First-principles data

[r2SCAN] IrAu₃OF₄ (space group P-1): atomic volume = 18 Å3/atom